Simulation summary

B(OiPr)3 adsorbed on α-cristobalite SiO2(101) with 4.9 single silanols per nm², molecularly adsorbed at 0.61 per nm² by r2SCAN+rVV10 (remark: this method missed its lab check) => adsorption energy (negative if bound) -0.98 eV